{"formula": "Pca2_1 HfO2 (011) slab in vacuum (8 cation layers)", "case": "polar axis c, bare, faces named by its polarization as cut", "xc": "r²SCAN+rVV10", "remark": "not checked against measurements; the film left that phase as it relaxed, and what it became depends on the search", "excess stress per face along the cell's 5.22 Å edge (positive if tensile) [N/m]": -4.99, "excess stress per face perpendicular to the cell's 5.22 Å edge (positive if tensile) [N/m]": 10.54, "magnitude of the shear excess stress per face along the cell's 5.22 Å edge [N/m]": 0.02}